harmonic transition-state theory on RPBE//rev-vdW-DF2 predicts that Ir(CH2CHCH2)3* → Ir(CH2CHCH2)2(CH2CCH2)* + H* on Ir(211) precovered with 2.2 CH2CHCH2/nm² (1.82 nm² cell) (remark: may be too fast, as any rise to the separated fragments isn't counted; the reactant is unbound in this method, so this means little) has a log10 kf(200 °C) in s⁻¹ of 3.8, a log10 kf(300 °C) in s⁻¹ of 5.4 and a log10 kf(400 °C) in s⁻¹ of 6.5. harmonic transition-state theory on RPBE//rev-vdW-DF2 predicts that the reaction Mo(N(CH3)2)4* → Mo(N(CH3)2)3* + N(CH3)2* on Si-terminated tetragonal MoSi2(112) precovered with 4.8 H per nm² (1.65 nm² cell) (remark: the saddle has no imaginary mode on a rigid slab; the surface itself rearranges; may be too fast, as any rise to the separated fragments isn't counted) has a log10 kf(200 °C) in s⁻¹ of 9.8, a log10 kf(300 °C) in s⁻¹ of 10.5 and a log10 kf(400 °C) in s⁻¹ of 10.9. harmonic transition-state theory on rev-vdW-DF2 gives the reaction of adsorbed RuCl2(CO)3 with adsorbed Al to give adsorbed RuCl(CO)3 and adsorbed AlCl on Ru(0001) pre-covered with 13.2 Al atoms per nm² (1.59 nm² cell) (remark: this method missed its lab check on clean surfaces' barriers; an adsorbed state may be short-lived; it may split as it lands; the surface itself rearranges; the search may have missed a lower arrangement of the layer; only an estimate, as no saddle converged; may be too fast, as any rise to the separated fragments isn't counted) a base-10 logarithm of the per-site forward rate constant in s⁻¹ at 200 °C and unit coverages of 11.1, a base-10 logarithm of the per-site forward rate constant in s⁻¹ at 300 °C and unit coverages of 11.6 and a base-10 logarithm of the per-site forward rate constant in s⁻¹ at 400 °C and unit coverages of 11.9. harmonic transition-state theory on r²SCAN+rVV10//rev-vdW-DF2 predicts that AlCl3(ad) → AlCl2(ad) + Cl(ad) on Al/Rh-terminated RhAl(110) precovered with PF3 at 3.0 × 10¹⁴ cm⁻² (1.01 nm² cell) (remark: the same calculation in rev-vdW-DF2 missed its lab check on clean surfaces' barriers; the layer rearranges into a higher form than its reference, and a lower one may exist; no saddle was found on the path; may be too fast, as any rise to the separated fragments isn't counted) has a log10 kf(200 °C) in s⁻¹ of 12.4, a log10 kf(300 °C) in s⁻¹ of 12.6, a log10 kf(400 °C) in s⁻¹ of 12.8 and a base-10 logarithm of the reaction probability per incident gas molecule at 300 °C, if not blocked by the layer of 0.0. harmonic transition-state theory on rev-vdW-DF2 gives cyclo[CH2CH2CH2CHCH]* + * → cyclo[CH2CH2CHCHCH]* + H* on RuAl(110) (Al/Ru-terminated) (remark: this method missed its lab check on barriers) a log10 kf(200 °C) in s⁻¹ of 10.6, a log10 kf(300 °C) in s⁻¹ of 11.1, a log10 kf(400 °C) in s⁻¹ of 11.4, a base-10 logarithm of the per-site reverse rate constant in s⁻¹ at 300 °C and unit coverages of 7.6 and a log10 of the reactive sticking coefficient at 300 °C of 0.0. harmonic transition-state theory on r²SCAN+rVV10//rev-vdW-DF2 predicts that the dissociation of adsorbed SiClOCH3 to adsorbed CH3O and SiCl on Si-terminated HfSi(210) (lattice constants b < c < a) (remark: the same calculation in rev-vdW-DF2 missed its lab check on barriers) has a log10 kf(200 °C) in s⁻¹ of 7.4, a log10 kf(300 °C) in s⁻¹ of 8.4, a log10 kf(400 °C) in s⁻¹ of 9.1 and a base-10 logarithm of the per-site reverse rate constant in s⁻¹ at 300 °C and unit coverages of 8.1. harmonic transition-state theory on r²SCAN+rVV10//rev-vdW-DF2 predicts that the elementary step *SiI2CH3 → *SiICH3 + *I over Sc/Si-terminated ScSi(010) (lattice parameters ordered c < a < b) (remark: the same calculation in rev-vdW-DF2 missed its lab check on barriers; further bonds break past the saddle) has a log10 kf(200 °C) in s⁻¹ of 5.9, a log10 kf(300 °C) in s⁻¹ of 7.3 and a log10 kf(400 °C) in s⁻¹ of 8.2. harmonic transition-state theory on r²SCAN+rVV10//rev-vdW-DF2 predicts that NH2(a) + O(a) → NH(a) + OH(a) on Ni2Al3(10-11) (Al-terminated) (remark: the same calculation in rev-vdW-DF2 missed its lab check on barriers) has a base-10 logarithm of the per-site forward rate constant in s⁻¹ at 200 °C and unit coverages of 0.6, a base-10 logarithm of the per-site forward rate constant in s⁻¹ at 300 °C and unit coverages of 2.7, a base-10 logarithm of the per-site forward rate constant in s⁻¹ at 400 °C and unit coverages of 4.2 and a base-10 logarithm of the per-site reverse rate constant in s⁻¹ at 300 °C and unit coverages of 8.6. harmonic transition-state theory on r²SCAN+rVV10//rev-vdW-DF2 predicts that the reaction Pt(CH3)2(CO)2* → Pt(CH3)(CO)2* + CH3* on Si-terminated PtSi(011) (axes b < a < c) precovered with 2.5 H per nm² (1.58 nm² cell) (remark: the same calculation in rev-vdW-DF2 missed its lab check on clean surfaces' barriers; it may split as it lands; may be too fast, as any rise to the separated fragments isn't counted) has a log10 kf(200 °C) in s⁻¹ of 11.2, a log10 kf(300 °C) in s⁻¹ of 11.3 and a log10 kf(400 °C) in s⁻¹ of 11.5. harmonic transition-state theory on rev-vdW-DF2 predicts that the reaction Rh(acac)(cod)* + O* → Rh(acac)* + cyclo[CH(O)CH2CH2CHCHCH2CH2CH]* on Rh(111) precovered with 7.6 O per nm² (1.57 nm² cell, acac: acetylacetonate, cod: 1,5-cyclooctadiene) (remark: this method missed its lab check on clean surfaces' barriers; the layer rearranges into a higher form than its reference, and a lower one may exist; the layer has a lower arrangement that the search missed; the barrier may be too high, as the path starts above the reactants' lowest state; the search may have missed a lower arrangement of the layer; the barrier may be too low, as DFT didn't follow the whole path; DFT didn't follow the whole path; may be too fast, as any rise to the separated fragments isn't counted) has a base-10 logarithm of the per-site forward rate constant in s⁻¹ at 200 °C and unit coverages of -28.1, a base-10 logarithm of the per-site forward rate constant in s⁻¹ at 300 °C and unit coverages of -21.2 and a base-10 logarithm of the per-site forward rate constant in s⁻¹ at 400 °C and unit coverages of -16.3. harmonic transition-state theory on rev-vdW-DF2 predicts that the reaction NH2* + O* → NH* + OH* on Hf/N-terminated HfN(100) (remark: this method missed its lab check on barriers) has a base-10 logarithm of the per-site forward rate constant in s⁻¹ at 200 °C and unit coverages of 9.2, a base-10 logarithm of the per-site forward rate constant in s⁻¹ at 300 °C and unit coverages of 9.9, a base-10 logarithm of the per-site forward rate constant in s⁻¹ at 400 °C and unit coverages of 10.3 and a base-10 logarithm of the per-site reverse rate constant in s⁻¹ at 300 °C and unit coverages of 11.8. harmonic transition-state theory on rev-vdW-DF2 gives scission of surface-bound Mo(PF3)6 into surface-bound Mo(PF3)5 and PF3 on Mo(110) predosed with N to 4.6 atoms/nm² (1.75 nm² cell) (remark: this method missed its lab check on clean surfaces' barriers; the layer rearranges into a higher form than its reference, and a lower one may exist; the search may have missed a lower arrangement of the layer; only an estimate, as no saddle converged) a log10 kf(200 °C) in s⁻¹ of -9.4, a log10 kf(300 °C) in s⁻¹ of -5.5, a log10 kf(400 °C) in s⁻¹ of -2.8 and a base-10 logarithm of the reaction probability per incident gas molecule at 300 °C, if not blocked by the layer of -18.9. harmonic transition-state theory on rev-vdW-DF2 gives the reaction NiCp(NO)* → Ni(cyclo[CCHCHCHCH])(NO)* + H* on Si-terminated NiSi2(111) precovered with 15.6 Si per nm² (1.15 nm² cell) (remark: this method missed its lab check on clean surfaces' barriers; the surface itself rearranges; may be too fast, as any rise to the separated fragments isn't counted) a log10 kf(200 °C) in s⁻¹ of -6.1, a log10 kf(300 °C) in s⁻¹ of -2.8, a log10 kf(400 °C) in s⁻¹ of -0.5 and a log10 of the reactive sticking coefficient at 300 °C of -8.0. harmonic transition-state theory on r²SCAN+rVV10//rev-vdW-DF2 gives the reaction AlH3(N(CH3)3)* → AlH3* + N(CH3)3* on Al/Ni-terminated NiAl(110) precovered with 0.6 iPr-amd per nm² (1.64 nm² cell, iPr-amd: N,N'-diisopropylacetamidinate) (remark: the same calculation in rev-vdW-DF2 missed its lab check on clean surfaces' barriers; only an estimate, as no saddle converged; may be too fast, as any rise to the separated fragments isn't counted) a log10 kf(200 °C) in s⁻¹ of 4.6, a log10 kf(300 °C) in s⁻¹ of 6.1, a log10 kf(400 °C) in s⁻¹ of 7.1 and a base-10 logarithm of the reaction probability per incident gas molecule at 300 °C, if not blocked by the layer of 0.0. harmonic transition-state theory on r²SCAN+rVV10//rev-vdW-DF2 gives the elementary step Mo(HCl)(NH)* → Mo(NH)* + HCl* on the Mo/N termination of β-Mo2N(001) (remark: the same calculation in rev-vdW-DF2 missed its lab check on barriers) a log10 kf(200 °C) in s⁻¹ of 8.6, a log10 kf(300 °C) in s⁻¹ of 9.3 and a log10 kf(400 °C) in s⁻¹ of 9.8. harmonic transition-state theory on r²SCAN+rVV10//rev-vdW-DF2 gives the reaction Al(CH3)Cl* → Al(CH3)* + Cl* on Al-terminated D023-ZrAl3(110) (remark: the same calculation in rev-vdW-DF2 missed its lab check on barriers) a log10 kf(200 °C) in s⁻¹ of 11.1, a log10 kf(300 °C) in s⁻¹ of 11.4, a log10 kf(400 °C) in s⁻¹ of 11.6 and a base-10 logarithm of the per-site reverse rate constant in s⁻¹ at 300 °C and unit coverages of 10.3. harmonic transition-state theory on r²SCAN+rVV10//rev-vdW-DF2 gives the reaction Co(tmeda)Cl2* → Co(CH3N(CH2)CH2CH2N(CH3)CH3)Cl2* + H* on Si-terminated CoSi2(111) precovered with 8.1 H per nm² (1.49 nm² cell, tmeda: tetramethylethylenediamine) (remark: the same calculation in rev-vdW-DF2 missed its lab check on clean surfaces' barriers; an adsorbed state may be short-lived; it may split as it lands; the layer has a lower arrangement that the search missed; the barrier may be far too high, as the path may not begin at the reactant's lowest pose; may be too fast, as any rise to the separated fragments isn't counted) a log10 kf(200 °C) in s⁻¹ of -17.0, a log10 kf(300 °C) in s⁻¹ of -11.5 and a log10 kf(400 °C) in s⁻¹ of -7.7. harmonic transition-state theory on rev-vdW-DF2 predicts that the reaction SiHCl3* → SiHCl2* + Cl* on Co/Si-terminated CoSi(100) precovered with 4.3 PF3 per nm² (1.17 nm² cell) (remark: this method missed its lab check on clean surfaces' barriers; an adsorbed state may be short-lived; the saddle has no imaginary mode on a rigid slab; an earlier saddle may be higher) has a log10 kf(200 °C) in s⁻¹ of -3.1, a log10 kf(300 °C) in s⁻¹ of -0.6 and a log10 kf(400 °C) in s⁻¹ of 1.1. harmonic transition-state theory on rev-vdW-DF2 predicts that the surface reaction HCN(ad) → CH(ad) + N(ad) on the Si termination of tetragonal WSi2(112) in the presence of preadsorbed Si (14.5 atoms per nm²) (1.24 nm² cell) (remark: this method missed its lab check on clean surfaces' barriers; an adsorbed state may be short-lived; the surface itself rearranges; the search may have missed a lower arrangement of the layer) has a log10 kf(200 °C) in s⁻¹ of 10.4, a log10 kf(300 °C) in s⁻¹ of 10.8 and a log10 kf(400 °C) in s⁻¹ of 11.1. harmonic transition-state theory on rev-vdW-DF2 predicts that the SiH2Cl2* → SiH2Cl* + Cl* step on Si-terminated NbSi2(10-12) at a CH3 precoverage of 7.8 nm⁻² (1.53 nm² cell) (remark: this method missed its lab check on clean surfaces' barriers; the surface itself rearranges; it may split as it lands; the layer rearranges into a higher form than its reference, and a lower one may exist; may include a further rebuilding of the surface) has a log10 kf(200 °C) in s⁻¹ of 1.4, a log10 kf(300 °C) in s⁻¹ of 3.0 and a log10 kf(400 °C) in s⁻¹ of 4.1. harmonic transition-state theory on RPBE//rev-vdW-DF2 gives the reaction Al(CH3CH(CH2)CH3)Cl2* → AlCl2* + CH3CH(CH2)CH3* on Al/Cu-terminated η2-CuAl(001) (axes b < c < a) a log10 kf(200 °C) in s⁻¹ of 5.7, a log10 kf(300 °C) in s⁻¹ of 7.0, a log10 kf(400 °C) in s⁻¹ of 7.8, a base-10 logarithm of the per-site reverse rate constant in s⁻¹ at 300 °C and unit coverages of 10.3 and a log10 of the reactive sticking coefficient at 300 °C of -1.8. harmonic transition-state theory on rev-vdW-DF2 predicts that the reaction Cu(hfac)(cod)* → Cu(cyclo[CCH2CH2CHCHCH2CH2CH])(hfac)* + H* on Al/Cu-terminated θ-CuAl2(101) (cod: 1,5-cyclooctadiene, hfac: hexafluoroacetylacetonate) (remark: this method missed its lab check on barriers; the surface itself rearranges; it probably has a faster way to split) has a log10 kf(200 °C) in s⁻¹ of -0.9, a log10 kf(300 °C) in s⁻¹ of 1.5, a log10 kf(400 °C) in s⁻¹ of 3.3, a base-10 logarithm of the per-site reverse rate constant in s⁻¹ at 300 °C and unit coverages of 1.9 and a log10 of the reactive sticking coefficient at 300 °C of 0.0. harmonic transition-state theory on rev-vdW-DF2 gives splitting of chemisorbed SiF4 into adsorbed SiF3 and a fluorine adatom on Si-terminated Mo5Si3(110) (remark: this method missed its lab check on barriers) a log10 kf(200 °C) in s⁻¹ of 3.1, a log10 kf(300 °C) in s⁻¹ of 4.6, a log10 kf(400 °C) in s⁻¹ of 5.7, a base-10 logarithm of the per-site reverse rate constant in s⁻¹ at 300 °C and unit coverages of 1.2 and a log10 of the reactive sticking coefficient at 300 °C of -8.5. harmonic transition-state theory on optB88-vdW//rev-vdW-DF2 gives the reaction Mo((CH3)3CN)2(N(CH3)2)2* → Mo((CH3)3CN)2(CH3NCH2)(N(CH3)2)* + H* on Si-terminated Mo3Si(110) (remark: the same calculation in rev-vdW-DF2 missed its lab check on barriers) a log10 kf(200 °C) in s⁻¹ of 3.5, a log10 kf(300 °C) in s⁻¹ of 5.2 and a log10 kf(400 °C) in s⁻¹ of 6.4. harmonic transition-state theory on RPBE//rev-vdW-DF2 predicts that Cl transfer from adsorbed Ti(CH3)Cl to the Si/Ti-terminated C54-TiSi2(131) surface (unit cell with a < b < c) to give Ti(CH3)* and Cl* has a log10 kf(200 °C) in s⁻¹ of -0.7, a log10 kf(300 °C) in s⁻¹ of 1.7, a log10 kf(400 °C) in s⁻¹ of 3.3 and a base-10 logarithm of the per-site reverse rate constant in s⁻¹ at 300 °C and unit coverages of 9.4.